a-In–Ga–Zn–O with cation ratio In:Ga:Zn = 1:3:2, O atom (bonded to 1 In, 1 Ga and 2 Zn; 3.69 Å from the defect) at an O vacancy (charge 0; the missing O was bonded to 3 Ga; nearest metals Ga at 1.6 Å, Ga at 2.5 Å, Zn at 2.6 Å, Ga at 2.6 Å and Ga at 3.3 Å) by r2SCAN meta-GGA (remark: such values missed their lab check; a learned potential made the glass) → nuclear quadrupole coupling constant C_Q of ¹⁷O 3.73 MHz, ηQ 0.08
amorphous In-Ga-Zn oxide (In:Ga:Zn = 5:1:6), O atom (neighbours Zn at 1.99 Å (which has 4 O), Zn at 1.99 Å (3 O), Zn at 2.01 Å (4 O), In at 2.29 Å (6 O); 2.37 Å from the defect) at an O vacancy holding two H (charge 0; as two H on metals; the missing O was bonded to 4 Zn; nearest metals Zn at 1.9 Å, Zn at 1.9 Å, Zn at 1.9 Å, Zn at 2.2 Å and Ga at 3.5 Å) by r2SCAN meta-GGA (remark: such values missed their lab check; a learned potential made the glass) → nuclear quadrupole coupling constant C_Q of ¹⁷O -2.10 MHz, ηQ 0.44
low-density amorphous structure of InGaZnO4 at 4.75 grams per cubic centimetre, O atom (bonded to 1 In and 3 Zn; 3.51 Å from the defect) at an O vacancy holding one H (charge -1; as H on metal; the missing O was bonded to 3 In; nearest metals In at 1.7 Å, In at 1.7 Å, In at 2.2 Å, Zn at 3.1 Å and Zn at 3.3 Å) by r2SCAN meta-GGA (remark: such values missed their lab check; a learned potential made the glass; it may ionize in a larger cell; metals trap two of the electrons, and in HSE06 such forms are almost never as stable as charge +1) → nuclear quadrupole coupling constant C_Q of ¹⁷O -1.74 MHz, ηQ 0.40
a-In–Ga–Zn–O with cation ratio In:Ga:Zn = 1:4:1, O atom (bonded to 1 In and 3 Ga; 3.34 Å from the defect) at an O vacancy holding one H (charge -1; as H on metal; the missing O was bonded to 1 In and 2 Ga; nearest metals In at 1.8 Å, Ga at 1.8 Å, Ga at 2.4 Å, Ga at 3.2 Å and Ga at 3.3 Å) by r2SCAN meta-GGA (remark: such values missed their lab check; a learned potential made the glass; metals trap two of the electrons, and in HSE06 such forms are almost never as stable as charge +1) → nuclear quadrupole coupling constant C_Q of ¹⁷O 3.01 MHz, ηQ 0.46